First-principles data

optB88-vdW//rev-vdW-DF2 predicts that Al(CH3)2Cl adsorbate on Al/Ni-terminated NiAl(110) with a preadsorbed iPr-dad density of 1.2 nm⁻² (1.64 nm² cell, iPr-dad: 1,4-diisopropyl-1,4-diazabutadiene) (remark: the same calculation in rev-vdW-DF2 missed its lab check on clean surfaces) has a binding energy to the surface (negative if bound) of -1.51 eV.

r²SCAN predicts that P replacing Si at the CoSi2(111)/w-AlN(000-1) coincidence interface (Si-terminated CoSi2, N-terminated AlN) (solute at an Si site, 2.4 Å from the interface plane, 1.10 nm² of interface per solute atom, matching 9:13 surface unit cells, rotated 13.9°, AlN at 0.7% and 0.7% strain) (remark: not checked against measurements; an idealized interface, with no sites tried inside the AlN) has a solute segregation energy, referenced to a substitutional site in bulk CoSi2 (negative values favour segregation) of -0.07 eV.

a collision-limit estimate on r2SCAN-D4//PBE0-D3(BJ) predicts that the gas-phase reaction W(SiMe3)F5 → WF5 + SiMe3 (remark: not checked against measurements) has an upper-bound log10 k(p→∞) at 200 °C, with k in s⁻¹ of -2.1 and an upper-bound log10 k(p→∞) at 300 °C, with k in s⁻¹ of 1.7.

PBEsol on r2SCAN geometries gives Rh migration by the interstitial mechanism in TaSi2 (P6222) (remark: not checked against measurements) an energy barrier for migration parallel to [100] of 1.86 eV, a barrier to long-range 3D migration of 2.24 eV and a solution energy at the highest saddle point, relative to bulk Rh of 4.15 eV.